DFT results

| Crystal | Space group | Method | Result |
|---|---|---|---|
| Li2Ta2Ir2GaAl | P-4m2 | r2SCAN | Ta 5d PDOS per atom integrated over occupied states 4.0; band center ε_5d − E_VBM of occupied Ta states -2.52 eV; Ir 5d PDOS per atom integrated over occupied states 7.9; band center ε_5d − E_VBM of occupied Ir states -3.47 eV; Ga 4s PDOS per atom integrated over occupied states 1.1; band center ε_4s − E_VBM of occupied Ga states -7.29 eV |
| C3Hf4In3Zr2 | C2/c | r2SCAN | In 5p PDOS per atom integrated over occupied states 2.2; occupied In 5p band center relative to the Fermi level -2.45 eV; C 2p PDOS per atom integrated over occupied states 3.3; occupied C 2p band center relative to the Fermi level -3.48 eV |
| Ge3RhSr3 | Cmcm | r2SCAN | Rh 4d PDOS per atom integrated over occupied states 8.5; occupied Rh 4d band center relative to the Fermi level -2.03 eV; Ge 4s PDOS per atom integrated over occupied states 1.6; occupied Ge 4s band center relative to the Fermi level -8.17 eV; Ge 4p PDOS per atom integrated over occupied states 3.4; occupied Ge 4p band center relative to the Fermi level -2.04 eV |
| C10H8Hg2N6S4 | C2/c | r2SCAN+rVV10 | Hg 5d PDOS per atom integrated over occupied states 9.9; band center ε_5d − E_VBM of occupied Hg states -5.58 eV; C 2p PDOS per atom integrated over occupied states 2.6; band center ε_2p − E_VBM of occupied C states -4.49 eV; N 2p PDOS per atom integrated over occupied states 3.6; band center ε_2p − E_VBM of occupied N states -3.24 eV |
| Ag4AuIn | Cmmm | r2SCAN | In 5p PDOS per atom integrated over occupied states 2.5; occupied In 5p band center relative to the Fermi level -3.73 eV |
| Cu4Na2S3 | C2/m | r2SCAN | Cu 3d PDOS per atom integrated over occupied states 9.8; band center ε_3d − E_VBM of occupied Cu states -2.90 eV; S 3p PDOS per atom integrated over occupied states 5.1; band center ε_3p − E_VBM of occupied S states -4.27 eV |
| Rh4Zr3 | R-3 | r2SCAN | Zr 4d PDOS per atom integrated over occupied states 2.9; occupied Zr 4d band center relative to the Fermi level -2.97 eV; Rh 4d PDOS per atom integrated over occupied states 8.3; occupied Rh 4d band center relative to the Fermi level -2.94 eV |
| Ir3Rh3W2 | P-6m2 | r2SCAN | W 5d PDOS per atom integrated over occupied states 4.8; occupied W 5d band center relative to the Fermi level -3.82 eV; Rh 4d PDOS per atom integrated over occupied states 8.2; occupied Rh 4d band center relative to the Fermi level -3.59 eV; Ir 5d PDOS per atom integrated over occupied states 7.8; occupied Ir 5d band center relative to the Fermi level -4.06 eV |
| Gd2YNiPt2Sn3 | Amm2 | r2SCAN | Sn 5p PDOS per atom integrated over occupied states 2.9; occupied Sn 5p band center relative to the Fermi level -3.11 eV |
| AgNiY3 | C2/m | r2SCAN | Y 4d PDOS per atom integrated over occupied states 2.1; occupied Y 4d band center relative to the Fermi level -1.51 eV; Ni 3d PDOS per atom integrated over occupied states 8.9; occupied Ni 3d band center relative to the Fermi level -2.11 eV; Ag 4d PDOS per atom integrated over occupied states 9.8; occupied Ag 4d band center relative to the Fermi level -5.15 eV |
| La2PdTe | Cmcm | r2SCAN+rVV10 | Te 5s PDOS per atom integrated over occupied states 1.6; occupied Te 5s band center relative to the Fermi level -11.94 eV; Te 5p PDOS per atom integrated over occupied states 4.3; occupied Te 5p band center relative to the Fermi level -3.71 eV |
| Au2SnTe | P2_1/m | r2SCAN+rVV10 | Te 5s PDOS per atom integrated over occupied states 1.9; occupied Te 5s band center relative to the Fermi level -11.87 eV; Te 5p PDOS per atom integrated over occupied states 4.3; occupied Te 5p band center relative to the Fermi level -3.71 eV |
| PdSb4 | P2_1/c | r2SCAN+rVV10 | Pd 4d PDOS per atom integrated over occupied states 9.3; occupied Pd 4d band center relative to the Fermi level -3.74 eV; Sb 5s PDOS per atom integrated over occupied states 1.7; occupied Sb 5s band center relative to the Fermi level -9.41 eV; Sb 5p PDOS per atom integrated over occupied states 3.2; occupied Sb 5p band center relative to the Fermi level -3.35 eV |
| C8H6CdClN3O3S | P2_1 | r2SCAN+rVV10 | Cl 3p PDOS per atom integrated over occupied states 5.7; band center ε_3p − E_VBM of occupied Cl states -0.94 eV |
| BaCa3Au4 | P4/mmm | r2SCAN | Ba 5p PDOS per atom integrated over occupied states 6.0; occupied Ba 5p band center relative to the Fermi level -13.95 eV; Au 5d PDOS per atom integrated over occupied states 9.8; occupied Au 5d band center relative to the Fermi level -4.69 eV |
| Au3CoLa4 | P4/mmm | r2SCAN | Au 5d PDOS per atom integrated over occupied states 9.6; occupied Au 5d band center relative to the Fermi level -4.90 eV |